- adsorbate-free Mo(110), N atom (bonded to 2 C and Si, and to Mo of the surface; one of 2 alike) of intact adsorbed SiMe2(NMe2)2, at a coverage of 0.89/nm²: r2SCAN+rVV10 (remark: at best metastable, as a reacted form is lower) bond length N-C 1.49 Å, bond length N-Si 1.80 Å, bond length N-Mo (to the surface) 2.42 Å, height above the adsorbate-free surface's top heavy atom 2.6 Å